Calculated properties

According to HISS, a cadmium dopant on an aluminum site (next to 4 Rh and 4 Ru) in tetragonal Ru-Rh-Al compound Ru$_3$RhAl$_4$ (P4/mmm) (1/16 substitution) has a DOS within ~0.4 eV of E$_F$ of 0.444 states/eV per atom.

According to MACE-MPA-0 (machine-learned potential), the (100) surface plane of tetragonal PdCrO$_4$ (palladium chromium oxide) (I4$_1$md) (9.5 Å thin film) has a specific surface energy of 0.85 J m⁻².

According to r²SCAN, the (001) surface of CaCu4P2 (P42/mnm) (9.4 Å film) has a specific surface energy of 1.15 J m⁻².

At the AM05 level, a cadmium dopant on a zinc site in chalcopyrite zinc tin arsenide (1/8 substitution) (remark: doubtful: it includes the strain energy of another functional's geometry) shows a substitution energy E$_{sub}$ of 0.12 eV.

According to r²SCAN, a neutral tin-on-niobium antisite defect (14-fold site) in tetragonal Nb-Sn compound Nb$_4$Sn$_3$ (I4/mmm) (35 atoms per supercell) has a DOS within ~0.4 eV of E$_F$ of 0.502 states/eV per atom.

At the GGA-PBEsol level, an yttrium dopant on a calcium site (18-fold site) in triclinic Ca-Mg-In compound Ca$_3$Mg$_7$In$_4$ (P$\bar{1}$) (1/6 substitution) shows a substitution energy E$_{sub}$ of -0.10 eV.

According to LDA, a hexagonal Zr-Zn compound ZrZn$_3$(0001) slab (P6$_3$/mmc) (10.8 Å thin film) has a DOS within ~0.2 eV of E$_F$ of 0.692 states/eV per atom.

According to r²SCAN, a neutral nickel-on-copper antisite defect in tetragonal Pd-Ni-Cu compound Pd$_6$NiCu (P4/mmm) (32-atom host supercell, chemical potentials taken from the elemental phases) (remark: doubtful: the cells may be in different spin or electronic states, so their differences needn't come from the stated change) has a formation enthalpy of 0.34 eV.

According to WC, a neutral Ca-on-Rh antisite in Ca2Rh3P (R-3m) (24-atom cell, from the pure elements) (remark: doubtful: it includes the strain energy of another functional's geometry) has a formation enthalpy of 1.76 eV.

According to GGA-PBEsol, a sulfur dopant on an arsenic site (site 6 of 8) in monoclinic InAl$_3$B$_4$As$_8$ (Cm) (1/24 substitution) (remark: doubtful: it relaxed to a cell whose proportions differ from the given one's by over 8%) has a DOS within ~0.4 eV of E$_F$ of 0.138 states/eV per atom.

At the LDA level, a hafnium dopant on an aluminum site (site 2 of 2) in monoclinic strontium dialuminate (C2/c) (1/8 substitution) (remark: doubtful: the moment doesn't fit the electron count, so bands are partly filled on this k-mesh) shows a net magnetic moment of the simulation cell (spin only) of 0.710 μ_B and a max. atomic spin moment m$_s$ of 0.189 μ_B.

According to r2SCAN+rVV10, the (100) surface of CsH2I (Pmmn) (10.8 Å film) has an EA of 0.85 eV.

At the HSE03 level, tetragonal Pd-Ag compound Pd$_5$Ag (P4/mmm) shows a computed energy gap of 0.00 eV.

At the SevenNet-0 (machine-learned potential) level, BaCuBiAs (P4/nmm) shows an enthalpy of formation of -0.59 eV/atom.

According to PET-OMat-S (machine-learned potential), a tantalum dopant on a molybdenum site (site 1 of 2) in tetragonal ordered NbW$_{0.25}$Mo$_{0.75}$ (P4/mmm) (1/12 substitution) has a substitution energy E$_{sub}$ of 0.21 eV.

At the rev-vdW-DF2 level, a silicon dopant on a bismuth site (site 2 of 3) in nevskite (bismuth monoselenide) (5.56% Si doping) (remark: doubtful) shows a net magnetic moment of the simulation cell (spin only) of 0.497 μ_B and a max. atomic spin moment m$_s$ of 0.031 μ_B.